FeBi2HfO6 (P2_1/c, monoclinic), tin substitutional on bismuth, 1 in 8 | DFT-r2SCAN | a 5.661 Å | unit cell dimension b 5.833 Å | c-axis length 9.785 Å | mean dopant-site bond length (CN = 3) 2.225 Å | per-atom volume change ΔV/V0 0.704 %
YCoRuGe2 (100) (I-4m2, tetragonal), 10.1 Å film | DFT-HSE06 | electron work function 4.44 eV
Hf4VN4 (110) (I4/m, tetragonal), 14.6 Å film | DFT-r2SCAN | mean nearest-neighbor separation 2.129 Å | separation of the film's two opposite outermost atomic planes 13.63 Å | smallest interatomic separation 2.060 Å
Ti2V2C3N (R-3m) | DFT-r2SCAN | E_f -1.06 eV/atom
Na2PbCdCl6 (R3, rhombohedral), neutral sodium monovacancy (site 1 of 2), 30-atom cell, from the pure elements | PET-OMat-S (machine-learned potential) | ΔEf 3.92 eV
Zr5Sn3Si (P63/mcm), Ga substituting for Si, 1 in 4 | DFT-HSE06 | density of states N(E) averaged over approximately EF ± 0.4 eV 0.473 states/eV per atom
In5GaP2As4 (P3m1, trigonal), neutral arsenic-on-phosphorus antisite defect (next to 3 Ga and 1 In), 48-atom cell | DFT-r2SCAN | mean outward relaxation of the nearest neighbours around the defect 0.055 Å | maximum host-atom displacement Δr_max 0.061 Å
RbC3O3 (C2/m) | DFT-HSE06 | calculated largest Eg near the Fermi energy 2.837 eV | calculated E_gap (HOMO-LUMO) 1.527 eV
B1 cadmium(II) selenide, gold substitutional on cadmium, 1 in 16 | DFT-HSE06 | calculated largest Eg near the Fermi energy 0.217 eV | calculated E_gap (HOMO-LUMO) 0.000 eV; vs measured: undoped CdSe (phase not stated): band gap = 1.74 eV (bulk, direct)
cubic double perovskite strontium aluminum tantalate, rhenium substitutional on tantalum, 1 in 4 | DFT-r2SCAN | total spin moment ms of the cell 2 Bohr magnetons | maximum local spin moment 1.569 Bohr magnetons
RhPd5 (101) (P4/mmm, tetragonal), 8.0 Å film | SevenNet-l3i5 (machine-learned potential) | E_surf 1.22 J m-2
MoNi2Cu (P4/mmm, tetragonal) | DFT-HSE06 (remark: doubtful: it includes the strain energy of another functional's geometry) | E_f 0.13 eV/atom
PtPdSi (Pnma), neutral Pd-on-Pt antisite, 24-atom cell | rMS-RPBEl | density of states N(E) averaged over approximately EF ± 0.4 eV 0.183 states/eV per atom
Sc2S2Te (010) (Immm, orthorhombic), 12.6 Å film | DFT-PBEsol | ionization potential (IP) 5.30 eV
BaGaAlTe4, thin film exposing the (100) face, about 8 Å thick (on the ordered crystal's own axes), with Se for the outermost Te | DFT-PBEsol | mean nearest-neighbor separation 2.643 Å | z_max − z_min of the atomic positions 6.628 Å | nearest-neighbor distance between a substituted site and the rest of the film 2.427 Å
TaPd3, thin film exposing the (10-10) face, about 14 Å thick ({10-10} on the underlying hexagonal axes), with Pt for the outermost Pd | WC | calculated band gap 0.00 eV